Computed values

compound & space group & case & functional & remark & result \\
\hline
Sr$_{4}$Cu$_{2}$O$_{7}$ & P2$_{1}$/c & - & r2SCAN's bands fitted to HSE06's (with spin-orbit coupling) & - & band gap of the bands used, in HSE06 with spin-orbit coupling 2.21 eV \\
SnGeSi$_{4}$ & P$\bar{3}$m1 & - & DFT-r2SCAN & - & density 3.68 g/cm³; energy above competing phases 96 meV/atom; cohesive energy 4.21 eV/atom \\
In$_{2}$GaAlTe$_{4}$ & P3m1 & - & DFT-r2SCAN & - & volume 34.7 Å³/atom \\
Li6Cu2ZnGe3 & Imm2 & (031) surface & r2SCAN+rVV10 & - & surface energy 0.93 J/m2 \\
RhSnSbO$_{6}$ & Cmmm & (100) surface & DFT-r2SCAN & - & surface energy 1.15 J/m2 \\
Cs$_{2}$Rh$_{2}$CuZnAs$_{2}$S$_{2}$ & P$\bar{4}$m2 & - & DFT-r2SCAN & - & bulk modulus 47 GPa \\
rhodium vanadate & C2/m & - & r2SCAN+U with independent particles and r2SCAN+U's gap, at long wavelengths & - & long-wave birefringence by independent particles 0.262; long-wave refractive index by independent particles 2.87 \\
Ga$_{2}$AlP$_{3}$ & P6$_{3}$mc & - & G0W0 with the Wannier-Mott model (from r2SCAN) & estimated for the indirect exciton, with the direct one at 2.79 eV, and with the binding by the Wannier-Mott model & calculated optical gap by G0W0 and the Bethe-Salpeter equation 2.64 eV \\
Ta$_{2}$Zn$_{3}$Al$_{14}$Ge & R$\bar{3}$m & wavelength: 633, thickness: 10 & DFT-PBEsol & - & mean absorption of a small sphere in water from 400 to 700 nm 6.3 μm² per μm³; mean absorption of a small sphere in water from 700 to 1350 nm 1.2 μm² per μm³; mean ε2 of the transitions between bands from 800 to 2500 nm 123.5 \\
Sc$_{2}$InP & P6$_{3}$/mmc & (10$\bar{1}$2) surface & DFT-r2SCAN & - & work function 3.16 eV \\
Cr$_{3}$Al$_{2}$Ge$_{4}$ & Pmmn & (100) surface & DFT-r2SCAN & - & surface energy 1.27 J/m2 \\
La5AsS4 & I4/mmm & - & r2SCAN+rVV10 & - & volume 26.1 Å³/atom \\
AgHg$_{2}$GaS$_{4}$ & I$\bar{4}$2m & - & DFT-HSE06 & - & calculated band gap 1.22 eV \\
tetragonal SmPd5Au4 & P4/m, no. 83 & - & DFT-r2SCAN & - & phonon-limited resistivity at 300 K 12.1 μΩ cm \\
dysprosium orthogallate & R3m & - & r2SCAN, static, by perturbation theory & - & powder-averaged static d 1.97 pm/V; largest static d for like polarisations 4.24 pm/V \\
indium monotelluride & P6$_{3}$/mmc & temperature: 600, bands: hse06, carriers: holes, doping: 19 & phonons at Γ and the response to a field (r2SCAN+rVV10) & - & static permittivity, as AMSET was given it 10.4; polar phonon's effective energy 21 meV \\